Calculated properties

[PBE0-D3(BJ)/SMD//B3LYP-D4] the aqueous cleavage of the Ge-H bond of Ge(GeH3)F2-H (a cluster model of germanium) by HF2⁻, 3 further explicit waters, etchant at 1 mol/L, associative path (remark: this method missed its lab check; the change with temperature is unreliable; ωB97M-V's barriers for Ge and SiGe are far above those from measured etch rates): log10 of the Eyring rate per bond in s⁻¹ (80 °C, 1 mol/L of etchant) = -4.4
[ωB97M-V/C-PCM//B3LYP-D4] the aqueous cleavage of the Si-Si bond of Si(SiH3)2(OH)-SiH3 (a cluster model of silicon) by HF2⁻, no further explicit waters, etchant at 1 mol/L, associative path (remark: this method missed its lab check; the change with temperature is unreliable; with so few waters the separated reactants lie too high, so the etchant seems too reactive): log10 of the Eyring rate per bond in s⁻¹ (80 °C, 1 mol/L of etchant) = 3.4
[PBE0-D3(BJ)/SMD//B3LYP-D4] HF₂⁻-mediated Si–Ge bond scission in the SiGe model cluster Si(GeH₃)(OH)₂-GeH₃ in water, no further explicit waters, etchant at 1 mol/L, associative path (remark: this method missed its lab check; the change with temperature is unreliable; with so few waters the separated reactants lie too high, so the etchant seems too reactive; ωB97M-V's barriers for Ge and SiGe are far above those from measured etch rates): log10 of the Eyring rate per bond in s⁻¹ (80 °C, 1 mol/L of etchant) = 5.7
[ωB97M-V/C-PCM//B3LYP-D4] OH⁻-mediated Hf–O bond scission in the HfO₂ model cluster Hf(OH)₃-OHf(OH)₃ in water, 1 further explicit water, etchant at 1 mol/L, hydrolysis (remark: this method missed its lab check; the change with temperature is unreliable; the metal has fewer neighbors than in many solids, so may react far more easily than its film; the metal may hold too few waters; with so few waters the separated reactants lie too high, so the etchant seems too reactive; ωB97M-V's barriers on metals are below measured ones; forms with a further bridge, which can be much lower, were left out): log10 of the Eyring rate per bond in s⁻¹ (80 °C, 1 mol/L of etchant) = 1.3
[ωB97M-V/C-PCM//B3LYP-D4] aqueous cleavage of the Sn-O bond of Sn(OH)3-OGa(OH)2(H2O) (a cluster model of an oxide of In, Ga, Zn or Sn, such as IGZO or ITO) by HF with H3O⁺, 3 additional explicit water molecules, 1 M preassociated etchant, incoming ligand binds to the metal first (remark: this method missed its lab check; the change with temperature is unreliable; the metal has fewer neighbors than in many solids, so may react far more easily than its film; the metal may hold too few waters; ωB97M-V's barriers on metals are below measured ones; forms with a further bridge, which can be much lower, were left out): log10 of the Eyring rate per bond in s⁻¹ (80 °C, 1 mol/L of preassociated etchant) = 2.1
[DLPNO-CCSD(T)/CBS//B3LYP-D4 plus ωB97M-V/SMD solvation] aqueous cleavage of the P-O bond of [PH(O)2-OCH2CH3]⁻ by acid hydrolysis with H3O⁺, 3 additional explicit water molecules, 1 M etchant, direct pathway without adduct formation (remark: this method missed its lab check; the change with temperature is unreliable): log10 of the Eyring rate per bond in s⁻¹ (80 °C, 1 mol/L of etchant) = -4.7, log10 of the Eyring rate per bond in s⁻¹ (160 °C, 1 mol/L of etchant) = -3.1
[PBE0-D3(BJ)/SMD//B3LYP-D4] B–O hydrolysis by H2O(l) in borosilicate glass modeled as the B(OH)F–OSi(OH)₃ cluster, associative mechanism, in pure water, 3 extra water molecules treated explicitly (remark: this method missed its lab check; the change with temperature is unreliable): log10 of the Eyring rate per bond in s⁻¹ (80 °C, in pure water) = 6.9, log10 of the Eyring rate per bond in s⁻¹ (160 °C, in pure water) = 6.3
[LC-ωPBE-D3(BJ)/SMD//B3LYP-D4] cleavage of the Ge-H bond in GeH(GeH₃)₂-H (Ge cluster model) by aqueous HF₂⁻, 3 additional explicit water molecules, 1 M etchant, direct pathway without adduct formation (remark: this method missed its lab check; the change with temperature is unreliable; ωB97M-V's barriers for Ge and SiGe are far above those from measured etch rates): log10 of the Eyring rate per bond in s⁻¹ (80 °C, 1 mol/L of etchant) = -9.4